C substituting for Si at the coincidence interface of Si-terminated NiSi2(111) with Ti-terminated TiN(111) (energetically preferred site, 0.88 nm² of interface per solute atom, 7:12 surface cells matched at 10.9°, mismatch strain of -2.8% and -2.8% taken up by TiN) was studied in r²SCAN (remark: an idealized interface, with no sites tried inside the TiN), where its smallest C-Si spacing around the C solute equals 2.03 angstrom, its smallest C-Ni spacing around the C solute equals 2.12 angstrom, its smallest C-Ti spacing around the C solute equals 2.12 angstrom, its q_Bader of the C solute equals -1.72 e and its V_Vor(C solute) equals 11.1 Å3.
Within PBEsol, substitution of Si by Al at the coincidence interface formed by the Si-terminated (111) surface of CoSi2 and the Ta-terminated (0001) surface of WC-type TaN (one impurity atom per 0.86 nm², near-coincidence match of 7:12 surface cells, in-plane rotation 10.9°, misfit accommodated by straining TaN -2.2% and -2.2%) (remark: the same calculation in r2SCAN missed its lab check; an idealized interface, with no sites tried inside the TaN; the conductor would break within itself first) is found to have a Rice-Wang change in cleavage work per impurity atom (negative when embrittling), impurity left on the CoSi2 side of the cleaved interface of 0.32 eV.
Within harmonic transition-state theory on RPBE//rev-vdW-DF2, CH3C(O)CHC(CH2)O(a) → CH2C(O)CHC(CH2)O(a) + H(a) on the Pt(111) facet is found to have a log10 of the forward rate coefficient in s⁻¹ at 200 °C of 0.9, a log10 of the forward rate coefficient in s⁻¹ at 300 °C of 2.9, a log10 of the forward rate coefficient in s⁻¹ at 400 °C of 4.3 and a 300 °C reverse rate constant per site at unit coverages, log10(k/s⁻¹) of 5.7.
Within HSE06 on r2SCAN geometries, an O atom (neighbours Ga at 1.88 Å (which has 4 O), Zn at 1.96 Å (3 O), Zn at 2.06 Å (4 O), Zn at 2.17 Å (4 O); 2.98 Å from the defect) at an O vacancy holding one H (charge -1; as H on metal; the missing O was bonded to 1 In, 1 Ga and 2 Zn; nearest metals Zn at 2.0 Å, Ga at 2.0 Å, In at 2.1 Å, Zn at 2.3 Å and Zn at 3.4 Å) in amorphous oxide with a metal composition of In:Ga:Zn = 1:1:2 (remark: such values missed their lab check; a learned potential made the glass; it may ionize in a larger cell; metals trap two of the electrons, and in HSE06 such forms are almost never as stable as charge +1) is found to have a ¹⁷O quadrupolar coupling constant C_Q of 2.55 MHz and an asymmetry parameter η of the electric field gradient tensor of 0.49.
NH3 on the 2×1 reconstructed Si(100) surface terminated by one Cl per dimer atom (associative (non-dissociative) adsorption at 0.85 nm⁻²) was studied in HSE06-D3//r2SCAN+rVV10 (remark: not checked against measurements), where its electronic adsorption energy ΔE_ads, exothermic negative equals -0.26 eV.
The reaction Si-O + H2S → Si-SH + H-O of one molecule with one Si-O bond in SiO2 in non-crystalline form (one bond chosen as representative, 1.62 Å long, coordination 4 O at the attacked Si and 2 Si at the leaving O, angle at that O 128°) was studied in r2SCAN on r2SCAN+rVV10 geometries (remark: the same calculation in r2SCAN+rVV10 missed its lab check on reaction energies; a learned potential made the glass), where its overall reaction energy from the free gas molecule and guest-free glass to the product (negative if downhill) equals 1.72 eV.
Within binary-encounter-Bethe (BEB) theory on Hartree-Fock orbitals with an ωB97M-V threshold, gaseous c-C4HF7 (name: heptafluorocyclobutane) (remark: not checked against measurements; its ionization threshold is unsure) is found to have an electron-impact total ionization cross section (TICS) at 12 eV of 0.00194 Å², an electron-impact total ionization cross section (TICS) at 15 eV of 0.165 Å², an electron-impact total ionization cross section (TICS) at 20 eV of 0.834 Å², an electron-impact total ionization cross section (TICS) at 30 eV of 4.09 Å², an electron-impact total ionization cross section (TICS) at 50 eV of 8.53 Å² and an electron-impact total ionization cross section (TICS) at 70 eV of 10.6 Å².
[Ba(HO2)(OH)(H2O)6] in water (distorted dodecahedral, singlet, ligand bound by 1 O, protonated at O; ligand, in any protonation state: peroxide) was studied in ωB97M-V/SMD//B3LYP-D4 with no outer waters, where its intrinsic atomic orbital (IAO) charge of the Ba atom equals 1.84 e, its HO2 ligand group charge from intrinsic atomic orbital analysis equals -0.75 e, its mean IAO partial charge on the H₂O ligands equals -0.04 e, its partial charge on the hydroxide ligand from intrinsic atomic orbital analysis equals -0.83 e and its IAO partial charge of the most positively charged hydrogen atom equals 0.423 e.